DFT results

| crystal | symmetry | functional | remark | result |
|---|---|---|---|---|
| bismite (bismuth oxide) | - | DFT (PBEsol) | without LO-TO splitting | highest optical phonon frequency at Γ 518 1/cm |
| tetragonal YScSbAsO8 | I-4m2 | MACE-MPA-0 (machine-learned potential) | - | atomic volume 13.5 A^3/atom |
| monoclinic Y3Sc2InN6 | C2/m | HLE17 | - | calculated VBM–CBM gap 1.14 eV |
| Y2GaC | R-3m | PET-OMat-S (machine-learned potential) | - | lowest zone-centre optic mode frequency (negative when imaginary) 86.07 1/cm |